First-principles data

| Formula | Space group | Case | Theory | Remark | Electron effective mass m* [m0] |
|---|---|---|---|---|---|
| rhombohedral Al4C3 | - | +3.6% biaxial strain in the (11-20) plane, other dimensions held | r2SCAN meta-GGA | doubtful | 0.33 |
| ferroelectric orthorhombic O2Zr | - | - | LAK | doubtful | 2.04 |
| tetragonal ClCs2F | P4/mbm | - | GGA-PBEsol | - | 0.40 |
| monoclinic ordered WSe0.75Te1.25 | Pm | - | rev-vdW-DF2 | doubtful | 0.45 |
| orthorhombic HfO5W | Pmn21 | at 4 GPa | GGA-PBE | - | 0.71 |
| rhombohedral ordered Ge0.2Si0.8C | R3m | - | GFN1-xTB (tight binding) | - | 0.58 |
| Cd3Zn3SeTe5 | Cm | - | revPBE | - | 0.08 |
| trigonal Al3La2O9Sc | P-3m1 | on the lattice of La2YAl3O9 | r2SCAN meta-GGA | - | 0.93 |